DFT results

Task: estimate the PBE result for IrRu (P4/mmm).
Answer: formation energy from the elements -0.02 eV atom⁻¹

Q: What does PET-MAD-S 1.6 (machine-learned potential) give for Mo2NbZr3N6 (Cm)?
A: The formation energy from the elements is -1.22 eV atom⁻¹.

Task: estimate the PBEsol result for YSi2NbO8 (I-4m2) (remark: doubtful: it includes the strain energy of another functional's geometry).
Answer: formation energy from the elements -2.95 eV atom⁻¹

Task: estimate the PET-OMAD-S (machine-learned potential) result for Zn3Mg2S4Se (R3m).
Answer: formation energy from the elements -1.02 eV atom⁻¹